formula & case & theory & result \\
\hline
H-terminated Si(111) (one H per surface Si atom) & etch step (*Si)Si(OH)3 + H(g) → *Si• + SiH(OH)3(g) (H• breaking the last Si-Si back bond), supercell cross-section 1.15 nm² & r2SCAN+rVV10 & ZPE correction to the reactant adsorption energy 0.02 eV; ΔE_ZPE (separated reactants → separated products) 0.19 eV \\
OH-terminated α-Al2O3(0001) with a bridging-OH coverage of 15.3 per nm² & reaction O-AlMe(OiPr)* + O3 → O-Al(OiPr)(OOOMe)* (oxidant's insertion; following O-H* + AlMe2(OiPr) → O-AlMe(OiPr)* + CH4; the grafted Al is bonded to one O and one OH of the surface), periodic surface cell, 1.37 nm² & r2SCAN+rVV10 & zero-point energy correction to the adsorption energy before reaction 0.03 eV \\
β-Si3N4(10-10) with 4.5 NH2 and 4.5 NH per nm² & etch step (*N)3SiF + H2O(g) → (*N)2SiF(OH) + *NH (H2O breaking the Si-N back bond), 1.32 nm² cell & r2SCAN+rVV10 & ZPE correction to the reactant adsorption energy 0.08 eV \\